{"formula": "Co2PtAl", "sg": "I4/mmm, no. 139", "case": "(100)-oriented surface, film 7.3 angstroms in thickness", "xc": "EAM (force field)", "surface energy [J/m2]": 1.94}
{"formula": "MnFeNi2", "sg": "I-4m2, no. 119", "case": "(100)-oriented surface, film 3.5 angstroms in thickness", "xc": "DFT (PBEsol)", "remark": "not the ground state", "surface energy [J/m2]": 2.47}
{"formula": "Nb2V2CN3", "sg": "Cm, no. 8", "case": "(010)-oriented surface, film 6.1 angstroms in thickness", "xc": "PET-MAD-S 1.6 (machine-learned potential)", "surface energy [J/m2]": 2.52}
{"formula": "TiVO4", "sg": "Cmmm, no. 65", "case": "(100)-oriented surface, film 6.4 angstroms in thickness", "xc": "DFT (PBE)", "remark": "doubtful: it includes the strain energy of another functional's geometry", "surface energy [J/m2]": 0.21}
{"formula": "MnP-type NiSi", "case": "(001)-oriented surface, film 8.4 angstroms in thickness", "xc": "DFT (PBEsol)", "remark": "doubtful: it includes the strain energy of another functional's geometry", "surface energy [J/m2]": 2.17}
{"formula": "rock-salt ScN", "sg": "Fm-3m", "case": "(001) surface, 9.0 Å film", "xc": "PET-MAD-S 1.6+D3(BJ) (machine-learned potential)", "surface energy [J/m2]": 1.81}
{"formula": "Al3NPAs", "sg": "Imm2, no. 44", "case": "(010)-oriented surface, film 7.4 angstroms in thickness", "xc": "DFT (r2SCAN)", "surface energy [J/m2]": 0.83}
{"formula": "Al3NAs2", "sg": "I-4m2, no. 119", "case": "(100)-oriented surface, film 9.4 angstroms in thickness", "xc": "revTPSS", "remark": "doubtful: it includes the strain energy of another functional's geometry", "surface energy [J/m2]": 0.63}